First-principles data

Crystal & Method & Remark & Eth (thermochemical, 0 K) [eV] \\
\hline
the gas-phase dissociative ionization e⁻ + SiH2(OMe2) → SiH2⁺ + Me2O + 2 e⁻ & PBE0-D3(BJ)//ωB97X-D3(BJ) & not checked against measurements & 9.80 \\